PBEsol predicts that neutral antisite Co on the Ir sublattice in TaIrCoAl in R3m, rhombohedral (supercell of 32 atoms) has an average outward displacement of the defect's nearest neighbors of -0.057 angstrom and a maximum displacement of a host atom from its unrelaxed position of 0.064 angstrom.
EV93 predicts that Ga replacing Te in InSiTe<sub>3</sub> in P-31m, trigonal (sublattice concentration 1/18) has a calculated energy separation between the highest filled and lowest empty states of 0.000 eV.
RS-DDH predicts that ZnCdHg<sub>4</sub>Se<sub>2</sub>Te<sub>4</sub> in C2, monoclinic (remark: doubtful: the step to a band edge, which was taken from another method's bands, may not hold here) has a calculated band-gap energy of 1.81 eV.
HISS predicts that Li<sub>4</sub>MoO<sub>5</sub> in P-1, triclinic has a calculated max. energy gap near E<sub>F</sub> of 5.018 eV and a calculated energy separation between the highest filled and lowest empty states of 5.018 eV.
HSE06 gives a (101)-cut slab of Ta<sub>3</sub>WRu<sub>2</sub> (roughly 9 Å in thickness, a {310} face of the cubic parent, outermost ruthenium substituted with cobalt) a calculated band-gap energy of 0.00 eV.
HISS gives the (100) surface of SrMg2Rh2 in P4/mbm (7.8 Å film) a DOS near E<sub>F</sub> (about ±0.2 eV) of 0.389 states/eV per atom.
r2SCAN predicts that La<sub>4</sub>CoTe<sub>2</sub> (100) in I4/mmm, tetragonal (film thickness 7.3 Å) has a surface energy per unit area of 0.58 J m-2.
PBEsol predicts that neutral He in an interstitial position in ScHf<sub>3</sub>Ir<sub>12</sub> in P4/mmm, tetragonal (supercell of 32 atoms) has a DOS near E<sub>F</sub> (about ±0.4 eV) of 0.730 states/eV per atom.